Simulation summary

PBEsol on rescaled r²SCAN geometries (VASP) run on Al (Fm-3m), Hf on Al's site at the coherent twin boundary on (111), relative to its site in the bulk (remark: not checked against measurements; the reference site may not be converged) finished: site energy (0.0 Å from the fault's middle, in hexagonal stacking) = -0.046 eV, site energy (2.3 Å from the fault's middle, in cubic stacking) = 0.027 eV
r²SCAN run on InGaZnO4 quenched into the amorphous state at 3 K ps⁻¹, O atom (bonded to 3 Ga; 3.20 Å from the defect) at an O vacancy (charge +2; the missing O was bonded to 2 In, 1 Ga and 1 Zn; nearest metals In at 2.4 Å, In at 2.5 Å, Zn at 2.5 Å, Ga at 2.9 Å and Ga at 3.4 Å) (remark: not checked against measurements; a learned potential made the glass; without the cell's charged background, about 0.2 eV higher per unit of positive charge; with the core hole its sign may differ) finished: initial-state O 1s binding-energy shift (relative to its element's mean in the defect-free film) = 0.61 eV, initial-state O 1s binding-energy shift (relative to the same atom without the defect) = -0.21 eV
transition-state theory on optB88-vdW//r²SCAN+rVV10 run on bare W(110) slab, reaction HfCl4 → HfCl3* + Cl* at a full inhibitor layer of (dimethylamino)trimethylsilane (bound by SiMe3(NMe2) → SiC5H14N* + ½ H2; 2.0 per nm²), less one molecule per cell,, supercell area 1.48 nm², p_gas = 10 Pa (remark: not checked against measurements; the product can fall back, so it assumes a further step that takes 1 s; with estimated vibrations) finished: log10 of the net rate per site in s⁻¹, ignoring competing reactions (150 °C) = -2.7, log10 of the net rate per site in s⁻¹, ignoring competing reactions (250 °C) = -2.1, log10 of the net rate per site in s⁻¹, ignoring competing reactions (350 °C) = -1.7
PBE0-D3(BJ)//ωB97X-D3(BJ) run on electron-attachment-induced cleavage of vapor-phase AlFCl into neutral AlCl and the atomic fluorine anion (remark: not checked against measurements) finished: thermochemical threshold energy at 0 K = 1.38 eV
ωB97M-V//r²SCAN+rVV10 with a CCSD(T) cluster correction run on β-Si3N4(0001) with mixed NH2 (6.0 per nm²) and NH (6.0 per nm²) termination, reaction N-H* + SiH(NMe2)3 → N-Si(NMe2)3* + H2 (first ligand exchange), 1.50 nm² surface cell (remark: r2SCAN+rVV10 missed its lab check on barriers; includes a rearrangement after desorption) finished: overall barrier (largest rise from any state to a later one, desorption included) = 2.18 eV
r²SCAN on r²SCAN+rVV10 geometries run on Si(100)-p(2×2) (clean, buckled dimers), C atom (bonded to H, O and 2 C) of intact adsorbed AlMe2(OiPr), coverage 0.85 × 10¹⁴ cm⁻² (remark: at best metastable, as a reacted form is lower; less sure, as electrons probably drifted into a level that the hole pulls down) finished: Bader charge of C (with the core hole, counting its charge) = -0.61 e, adsorbate's gain of Bader electrons with the core hole (which overstates the charge transfer) = 0.21
r²SCAN+rVV10//rev-vdW-DF2 run on Si(CH3)2(OC(CH3)(CHC(CH3)(O))) on Co(0001) (remark: the same calculation in rev-vdW-DF2 missed its lab check; its magnetic state may differ from rev-vdW-DF2's) finished: formation energy (against CH4(g), H2O(g), SiH4(g) and H2(g)) = 3.77 eV
r²SCAN run on layered hexagonal (held flat) AlN with Y on 33.3% of the cation sites, stress-free, one quasi-random Al32Y16N48 cell (remark: not checked against measurements) finished: lattice constant a = 3.525 Å, lattice constant c = 4.569 Å
RPBE run on HfRh3 (Pm-3m) (remark: not checked against measurements) finished: electron-phonon coupling constant λ = 0.415, transport electron-phonon coupling constant λ_tr = 0.417, logarithmic average phonon energy ω_log = 16.6 meV
r²SCAN ΔSCF on r²SCAN+rVV10 geometries run on TiN(111) covered by 2/3 ML O + 1/3 ML OH, both on the N sites that continue the bulk lattice, C atom (bonded to 3 H and Ga; one of 3 alike) of intact adsorbed GaMe3, coverage 1.08 × 10¹⁴ cm⁻² (remark: not checked against measurements; an idealized termination) finished: initial-state part of the C 1s shift (relative to C bonded to 3 H and Ga in gaseous GaMe3, after adding the adsorbate-free surface's work function) = -0.61 eV
r²SCAN+rVV10 run on W_4 cluster on the clean distorted cubic TaN(100) surface, most stable structure located, not reacted with the substrate (remark: this method missed its lab check; rests on an intact structure that is metastable against reacting with the surface; the program warned about an electronic state; the slab's magnetism may be an artefact; a soft, vacancy-free slab, unlike the real crystal) finished: binding energy per atom against isolated adatoms (positive if bound) = 1.79 eV, energy to detach one atom as an isolated adatom = 3.12 eV, energy per atom relative to the bulk metal = 2.36 eV, binding energy per atom against free atoms (positive if bound) = 5.99 eV, energy to split into adsorbed clusters of 2 and 2 atoms = 3.22 eV
LDA on r²SCAN+rVV10 geometries run on a free-standing (101) film of 6 cation layers cut from tetragonal (P42/nmc) HfO2, indexed on a 3.6 × 3.6 × 5.2 Å cell, bare, doped with 1 La for Hf and 1 F for O per 45 Å² cell, dopants in the second cation layer (remark: the same calculation in r2SCAN+rVV10 missed its lab check; the doped film is only metastable; the doped film is only metastable with the dopants in the middle) finished: segregation energy from the film's middle (negative if favorable) = -0.592 eV per La
r²SCAN+rVV10//rev-vdW-DF2 run on the reaction SiCl3CH3* → SiCl2CH3* + Cl* on Ni/Si-terminated NiSi(111) (remark: the same calculation in rev-vdW-DF2 missed its lab check) finished: activation barrier from the adsorbed reactant = 0.66 eV, energy of the transition state relative to the gas-phase reactant = 0.18 eV
RPBE//rev-vdW-DF2 run on CH3N/Ti5Si3(0001) with mixed Si/Ti termination (remark: the same calculation in rev-vdW-DF2 missed its lab check; the program warned about an electronic state) finished: formation energy (against CH4(g), NH3(g) and H2(g)) = -0.34 eV
ωB97M-V//r²SCAN+rVV10 run on AlMe3 adsorbed on bare bixbyite In2O3(111), 0.56 intact molecules per nm² (remark: not checked against measurements; counts from the monomer, though the vapour can be largely dimers; at best metastable, as a reacted form is lower in r2SCAN+rVV10) finished: adsorption energy (negative if bound) = -2.50 eV
harmonic transition-state theory on RPBE//rev-vdW-DF2 run on elementary step MoOCl4(ads) + Si(ads) → MoOCl3(ads) + SiCl(ads) on the Si-terminated (110) surface of Mo5Si3 (remark: a bond is so stretched that an adsorbate may be little more than its pieces) finished: log10 of the backward rate constant in s⁻¹ (300 °C, per site at unit coverages) = -4.7
r²SCAN run on CuAl2 intermetallic (I4/mcm, No. 140), V_Cu–S complex, S neighbors: 5 Al + 1 Cu, one Al relocated (Al site → Cu site), incl. vacancy formation energy, μ(S) from S2(g), μ(Cu) from elemental Cu (remark: not checked against measurements) finished: solution energy (without zero-point energy) = 0.40 eV, solution energy (with zero-point energy) = 0.43 eV
HSE06+rVV10 on r²SCAN+rVV10 geometries run on isolated Mn atom on a suspended pristine InSe monolayer (remark: the same calculation in r2SCAN+rVV10 missed its lab check; the top is a crossing of two electronic states; may not be converged) finished: energy relative to the free atom (at the transition state for passing through) = -0.06 eV
transition-state theory on r²SCAN+rVV10 run on otherwise hydrogen-covered GaN(0001) surface, reaction C2H5* + H* → C2H6(g) (recombinative desorption) at two neighbouring top atoms (Ga-C2H5 and Ga-H), H-covered to 0.75 monolayer, 1.05 nm² periodic surface cell (remark: this method missed its lab check on barriers) finished: log10 of the rate constant of crossing the barrier in s⁻¹ (700 °C) = 1.0, log10 of the rate constant of crossing the barrier in s⁻¹ (900 °C) = 3.1, log10 of the rate constant of crossing the barrier in s⁻¹ (1100 °C) = 4.6
CCSD(T)//ωB97X-D3(BJ) run on reaction NiF2(g) → NiF(g) + F(g) (remark: not checked against measurements) finished: bond dissociation energy at 0 K = 5.23 eV
transition-state theory on PBEsol run on Ta monomer at an A step (square microfacet) on Ru(0001) (remark: the same calculation in r2SCAN+rVV10 missed its lab check on barriers) finished: rate per path of hopping on the terrace (25 °C) = 10000 s⁻¹, rate per path of hopping on the terrace (100 °C) = 490000 s⁻¹, rate per path of hopping on the terrace (250 °C) = 3.9e+07 s⁻¹, rate per path of hopping on the terrace (400 °C) = 4.4e+08 s⁻¹
HSE06-D3(BJ)//r²SCAN+rVV10 run on amorphous SiO2 with 4.1 OH/nm², reaction O-H* + SiH2(NEt2)2 → O-SiH(NEt2)2* + H2 (SiH2(NEt2)2 = bis(diethylamino)silane), 1.45 nm² supercell (remark: r2SCAN+rVV10 missed its lab check on barriers; one patch of a glass that a learned potential made; the slab has a lower form) finished: transition-state energy (relative to the separated reactants) = 0.17 eV
B2GP-PLYP-D3(BJ)//ωB97X-D3(BJ) run on the gas-phase dissociation Hf(SH)4 → Hf(SH)3 + SH (remark: not checked against measurements) finished: bond dissociation energy at 0 K = 4.22 eV
r²SCAN run on non-crystalline In–Ga–Zn oxide with [In]:[Ga]:[Zn] = 5:1:6, O atom (bonded to 1 In and 3 Zn; 3.04 Å from the defect) at an O vacancy (charge 0; the missing O was bonded to 1 In and 3 Zn; nearest metals In at 1.5 Å, Zn at 1.8 Å, Zn at 1.9 Å, Zn at 2.6 Å and Zn at 3.0 Å) (remark: not checked against measurements; a learned potential made the glass; with the core hole its sign may differ) finished: initial-state O 1s binding-energy shift (relative to its element's mean in the defect-free film) = 0.55 eV, initial-state O 1s binding-energy shift (relative to the same atom without the defect) = 0.12 eV